crystal & space group & functional & result \\
\hline
Cs$_2$YbI$_2$Br$_2$ & I4/mmm, #139 & r²SCAN+rVV10 & volume 43.1 Å³ per atom \\
silicon (111) surface at −2.5% applied strain with CH$_3$ grafted on two-thirds of the sites and SiH$_3$ on the rest & - & LDA & grafting energy 0.148 eV per site; ionisation potential 4.08 eV \\